* terbium-doped ZrO2, antipolar orthorhombic phase (Pbca), 12.5% of cation sites doped, 3.12% of oxygen sites vacant as compensation, no applied stress, one SQS realization with cell contents Zr28Tb4O62: r2SCAN+rVV10 Bader charge of Tb (average) 2.21 e, Bader charge of Zr (average) 2.68 e, Bader charge of O (average) -1.35 e